Calculated properties

Calculations on triclinic Ag14Sn2Te9 in P-1 with r²SCAN+rVV10 yield a field gradient Vzz (Sn) of -4.46 ×10²¹ V/m² and a field gradient's asymmetry (Sn) of 0.60.
With r2SCAN, we obtain for monoclinic AmF7K3 in Cm a distance to the next valence band of its spin of 0.07 eV and a distance to the valence top of the other spin of 1.50 eV.
Calculations on Y4BTe3 in Cmmm with r²SCAN+rVV10 yield a unscreened plasma energy of free electrons of 2.95 eV, a least unscreened plasma energy over polarisations of 2.45 eV, a lowest plasmon of 15.31 eV, a sunlight absorbed by an opaque piece of 66 %, a daylight through a 10 nm film of 57 % and a width of hyperbolic range of 0.00 eV.
Calculations on tetragonal FrMgSb in P4/nmm with r²SCAN+rVV10 yield a distance to the next valence band of 0.00 eV.
With r²SCAN+U, we obtain for trigonal AgCdCl6Mn in P-31c a magnetisation of 0.22 T and a spin polarisation at Fermi level of 100 %.
Calculations on tetragonal AgTi8Zn3 in P4/mmm with r2SCAN yield a mean Bader basin volume (Ti) of 13.7 Å³, a mean Bader basin volume (Ag) of 22.3 Å³ and a mean Bader basin volume (Zn) of 19.4 Å³.
Calculations on orthorhombic BaNa2Nb2O7 in Imm2 with r²SCAN shifted to the HSE06 gap yield a refractive index at 589 nm (along a) of 2.10, a refractive index at 589 nm (along b) of 2.11 and a refractive index at 589 nm (along c) of 2.03.
With r2SCAN, we obtain for orthorhombic Au4Si2Sr in Cmmm a width of hyperbolic range of 0.00 eV and a mean interband ε2 from 800 to 2500 nm of 19.
Calculations on cubic Ba2IrPtSr6 in Fm-3m with r2SCAN yield an electrons per atom (filled shells, Ba 5p) of 6.0, a band centre from the Fermi level (filled shells, Ba 5p) of -14.90 eV, an electrons per atom (filled shells, Ir 5d) of 8.9, a band centre from the Fermi level (filled shells, Ir 5d) of -1.50 eV, an electrons per atom (filled shells, Pt 5d) of 9.6 and a band centre from the Fermi level (filled shells, Pt 5d) of -2.63 eV.
Calculations on monoclinic Pd2Y5 in C2/c with r2SCAN yield a plasma frequency of 1.78 eV, a rms Fermi velocity of 1.69 ×10⁵ m/s, a resistivity times mean free path of 28.0 ×10⁻¹⁶ Ω m², a lowest plasma frequency of 1.64 eV, a highest plasma frequency of 1.94 eV and a resistivity times mean free path along best axis of 24.4 ×10⁻¹⁶ Ω m².
Calculations on La4PtAl in P21/m with r2SCAN yield a colour CIELAB (L*) of 84, a colour CIELAB (a*) of -2, a colour CIELAB (b*) of 6 and a colour CIELAB (C*) of 7.
Calculations on U3Ni3Sb4 in I-43d with r2SCAN yield a mean Bader basin volume (U) of 21.1 Å³, a mean Bader basin volume (Ni) of 14.7 Å³ and a mean Bader basin volume (Sb) of 25.6 Å³.
Calculations on tetragonal BrNdO3Te in P4/nmm with r²SCAN+rVV10 shifted to the HSE06 gap (remark: 4f levels left out) yield a computed onset above band gap of 0.28 eV, an onset of direct absorption at 10 per μm of 2.12 eV, a direct absorption at 589 nm of 7.6 per μm and an efficiency of an ideal solar cell 0.5 μm thick by direct absorption of 24.0 %.
Calculations on ScMgB4 in Immm with r2SCAN yield a field gradient Vzz (Sc) of 1.38 ×10²¹ V/m², a field gradient's asymmetry (Sc) of 0.18, a quadrupole coupling size (Sc) of 7.36 MHz, a highest NQR line (Sc) of 1.57 MHz, a field gradient Vzz (Mg) of -0.77 ×10²¹ V/m² and a field gradient's asymmetry (Mg) of 0.24.
With r2SCAN, we obtain for rhombohedral ordered Hf0.5Zr0.5N in R-3m a quadrupole coupling size (Zr) of 4.42 MHz, a highest NQR line (Zr) of 1.32 MHz and a field gradient Vzz (N) of 0.01 ×10²¹ V/m².
Calculations on Pd5Au5In2 in C2/m with r2SCAN yield a resistivity times mean free path along worst axis of 16.5 ×10⁻¹⁶ Ω m².
Calculations on monoclinic InMg4Ni in C2/c with r2SCAN yield a field gradient Vzz (Ni) of -4.18 ×10²¹ V/m², a field gradient's asymmetry (Ni) of 0.21, a quadrupole coupling size (Ni) of 16.4 MHz, a highest NQR line (Ni) of 8.24 MHz, a field gradient Vzz (In) of -4.05 ×10²¹ V/m² and a field gradient's asymmetry (In) of 0.66.
Calculations on monoclinic Cl8CrK2Tl in P2/m with HSE06 yield a computed least direct gap of 2.85 eV and a computed band gap with spin-orbit coupling of 2.57 eV.
Calculations on RbWCl6 in C2/c with r²SCAN+U+rVV10 yield a net moment of 0.00 μB/atom.
With r2SCAN, we obtain for YPt3Al5 in Pnma an electrons per atom (filled shells, Y 4d) of 2.0, a band centre from the Fermi level (filled shells, Y 4d) of -2.66 eV, an electrons per atom (filled shells, Pt 5d) of 9.0, a band centre from the Fermi level (filled shells, Pt 5d) of -4.35 eV, an electrons per atom (filled shells, Al 3p) of 2.2 and a band centre from the Fermi level (filled shells, Al 3p) of -4.09 eV.
Calculations on monoclinic MoSb4Zr in Cm with r2SCAN yield a plasma frequency of 0.47 eV, a rms Fermi velocity of 2.27 ×10⁵ m/s, a resistivity times mean free path of 563 ×10⁻¹⁶ Ω m², a lowest plasma frequency of 0.31 eV, a highest plasma frequency of 0.65 eV and a resistivity times mean free path along best axis of 325 ×10⁻¹⁶ Ω m².
With r2SCAN, we obtain for monoclinic AuGeSc2 in P21/m an electrons per atom (filled shells, Ge 4p) of 3.5 and a band centre from the Fermi level (filled shells, Ge 4p) of -2.66 eV.
With r²SCAN+U, we obtain for Ba2ZrWO6 in I4/mmm an electron mass (in the ab plane) of 0.39 m_e.
Calculations on cubic CuGaNiZr in F-43m with r2SCAN yield a states at the Fermi level of 0.36 per eV per atom.